Simulation summary

vdW-DF-C09 gives ordered BaGe1.5Sn0.5 in Pmm2 (remark: doubtful: it includes the strain energy of another functional's geometry) a formation energy from the elements of -0.61 eV/atom. N12 gives As3Y2Zr in I4/mmm a formation energy from the elements of -1.30 eV/atom. SG4 predicts that AlPd2Y3 in P4/mmm has a formation energy from the elements of -0.70 eV/atom. PBEsol predicts that W3MoC4 in Amm2 has a formation energy from the elements of -0.24 eV/atom. PBEsol gives Li6TePo2 in Immm a formation energy from the elements of -0.90 eV/atom. r²SCAN gives CuHf4Rh in P4/mmm a formation energy from the elements of -0.39 eV/atom. PBEsol gives Li3Ag3In2Al4Se12 in I-4 a formation energy from the elements of -0.75 eV/atom. HSE06+D3(BJ) predicts that HfS5SeTi2 in P3m1 has a formation energy from the elements of -1.62 eV/atom. optPBE-vdW gives ZnAl2Te4 in P4/nbm a formation energy from the elements of -0.22 eV/atom. HSE06 predicts that Pb4Se5Sn in C2/m has a formation energy from the elements of -0.56 eV/atom. MACE-MPA-0 (machine-learned potential) gives Al2AsNi3 in R-3m a formation energy from the elements of -0.30 eV/atom. r²SCAN predicts that Ta3VW2C3 in P3m1 has a formation energy from the elements of -0.46 eV/atom.